Calculated properties

When a Zn atom (bonded to 4 O; 2.54 Å from the defect) at interstitial H (charge -1; as H on metal; nearest metals Zn at 1.6 Å, Zn at 1.7 Å, Zn at 2.5 Å, Zn at 2.9 Å and Zn at 3.1 Å) in low-density amorphous InGaZnO4 (5.53 g/cm³) is calculated with LAK on r2SCAN geometries (remark: such values missed their lab check; a learned potential made the glass; usually not the lowest form at this charge; includes a lasting rearrangement of the glass; the sign means little, as η is near 1), the electric quadrupole interaction constant C_Q(⁶⁷Zn) is -26.9 MHz.
When a Zn atom (bonded to 4 O; 2.59 Å from the defect) at interstitial H (charge +1; as a hydroxyl; nearest metals Zn at 2.3 Å, Zn at 2.4 Å, Zn at 2.4 Å, Zn at 2.6 Å and Zn at 2.7 Å) in amorphous In-Ga-Zn-O (In:Ga:Zn = 1:1:4) is calculated with r2SCAN (remark: such values missed their lab check; a learned potential made the glass; includes a lasting rearrangement of the glass), the electric quadrupole interaction constant C_Q(⁶⁷Zn) is 27.3 MHz and the asymmetry ηQ of the quadrupole coupling tensor is 0.13.
When a Zn atom (bonded to 4 O; 3.99 Å from the defect) (the lower in coupling of 2 such) at an O vacancy holding one H (charge -1; as H on metal; the missing O was bonded to 1 In and 3 Zn; nearest metals Zn at 1.5 Å, Zn at 1.7 Å, Zn at 1.8 Å, Zn at 2.6 Å and Zn at 2.9 Å) in amorphous indium zinc oxide with an atomic In:Zn ratio of 1:3 is calculated with r2SCAN (remark: such values missed their lab check; a learned potential made the glass; metals trap two of the electrons, and in HSE06 such forms are almost never as stable as charge +1), the electric quadrupole interaction constant C_Q(⁶⁷Zn) is -20.6 MHz and the asymmetry ηQ of the quadrupole coupling tensor is 0.87.